Compound, Space group, Functional, Excess enthalpy over a mechanical mixture of F-43m InSb and F-43m AlSb [meV atom⁻¹]
ordered Al0.75In0.25Sb, P-43m, DFT-LDA, 4.592
AlInSb2, P-4m2, DFT-LDA, 6.130